Simulation summary

Calculations on Sb substituting for V in V [Im-3m] (1 in 32) with PET-OMat-S (machine-learned potential) yield a substitutional energy of -0.46 eV.

With DFT (r2SCAN), we obtain for the point defect Ta_{Ti} in WTiC2 [No. 25] (substituted fraction x = 1/8) a substitutional energy of -0.23 eV.

Calculations on the point defect Rh_{Mo} in molybdenum diphosphide (MoP2) [No. 36] (substituted fraction x = 1/12) with optB88-vdW (remark: doubtful: it includes the strain energy of another functional's geometry) yield a substitutional energy of 1.10 eV.

Calculations on the point defect As_{S} in LaSAt [No. 166] (substituted fraction x = 1/8) with MS1 (remark: doubtful: it includes the strain energy of another functional's geometry) yield a substitutional energy of 3.19 eV.

With PET-MAD-S 1.6 (machine-learned potential), we obtain for the point defect Pb_{Ga} in SrIn6Ga2 [No. 123] (substituted fraction x = 1/8) a substitutional energy of 0.41 eV.

With SG4, we obtain for Ga substituting for In (site 1 of 3) in Y2PdIn8 [P4/mmm] (1 in 24) (remark: doubtful: it includes the strain energy of another functional's geometry) a substitutional energy of -0.02 eV.

With DFT (PBEsol), we obtain for the point defect N_{O} (next to 2 As and 1 Ru) in RuAsO4 [No. 109] (substituted fraction x = 1/16) a substitutional energy of 2.49 eV.

With vdW-DF2, we obtain for the point defect Cd_{Si} in stishovite (silica) (substituted fraction x = 1/16) a substitutional energy of 9.53 eV.

Calculations on Ni substituting for Mn in MnFeSi2 [Fm-3m] (1 in 8) with r2SCAN+rVV10 yield a substitutional energy of -0.80 eV.

Calculations on the point defect Ga_{Zn} in orthorhombic copper zinc silicon selenide (substituted fraction x = 1/4) with DFT (PBEsol) yield a substitutional energy of 1.09 eV.

Calculations on the point defect Mn_{Hf} in ordered HfGa0.5Al1.5 [No. 166] (substituted fraction x = 1/8) with DFT-LDA (remark: doubtful: it includes the strain energy of another functional's geometry) yield a substitutional energy of 2.36 eV.

Calculations on the point defect K_{Mo} in alpha-molybdenum diboride (substituted fraction x = 1/8) with DFT (r2SCAN) yield a substitutional energy of 3.93 eV.